Simulation summary

## orthorhombic Cu<sub>3</sub>AsS<sub>4</sub> (Pmc2<sub>1</sub>, orthorhombic)
PET-OMAD-S (machine-learned potential) results
bulk modulus K: 71 GPa

## monoclinic In<sub>3</sub>Ga<sub>4</sub>SbAs<sub>6</sub> (Cm, monoclinic)
SevenNet-l3i5+D3(BJ) (machine-learned potential) results
average volume per atom: 26.0 Å³ per atom

## tetragonal Cu<sub>2</sub>HgTiS<sub>4</sub> (I-42m, tetragonal), uniaxially strained by +2.25% along [100], zero transverse strain
DFT-HSE06 results
average nearest-neighbor distance ⟨d<sub>NN</sub>⟩: 2.336 angstrom
minimum distance from Hg to its nearest neighbors: 2.573 angstrom
maximum distance from Hg to its first-shell neighbors: 2.573 angstrom

## tetragonal Rh<sub>4</sub>AuMg<sub>3</sub> (I4<sub>1</sub>/amd, tetragonal), at a pressure of 7.5 GPa
PET-OMAD-S (machine-learned potential) results
average volume per atom: 14.0 Å³ per atom